Task: estimate the HSE12s+SOC result for the (100) surface plane of CaPdPtGe2 (I-4m2, No. 119) (film thickness 8.6 Å).
Answer: density of states within about 0.2 eV of the Fermi energy 0.413 states/eV per atom

Q: What does GGA-PBEsol give for LaCoGe2 (Cmcm, No. 63)?
A: The density of states within about 0.2 eV of the Fermi energy is 0.589 states/eV per atom.

Q: What does LDA give for the (100) surface plane of MgPt2Al (I4/mmm, No. 139) (film thickness 8.2 Å)?
A: The density of states within about 0.2 eV of the Fermi energy is 0.376 states/eV per atom.

Task: estimate the GGA-PBEsol result for the (100) surface plane of Ag2CuSbSe4 (I-42m, No. 121) (film thickness 11.5 Å).
Answer: density of states within about 0.2 eV of the Fermi energy 0.499 states/eV per atom

Q: What does r2SCAN+SOC give for the (10-10) surface plane of Pt3Te2 (R32, No. 155) (film thickness 7.8 Å)?
A: The density of states within about 0.2 eV of the Fermi energy is 0.407 states/eV per atom.

Task: estimate the optB88-vdW result for the (010) surface plane of MnP-type WP (Pnma, No. 62) (film thickness 9.7 Å).
Answer: density of states within about 0.2 eV of the Fermi energy 0.580 states/eV per atom

Task: estimate the optB88-vdW result for a sheet of Bi2Te3-type In2Te3 (R-3m) (3 layers) (remark: doubtful).
Answer: density of states within about 0.2 eV of the Fermi energy 0.375 states/eV per atom

Q: What does r2SCAN+D3(BJ) give for the (10-10) surface plane of Ca3Mg4 (P63/m, No. 176) (film thickness 8.1 Å)?
A: The density of states within about 0.2 eV of the Fermi energy is 0.820 states/eV per atom.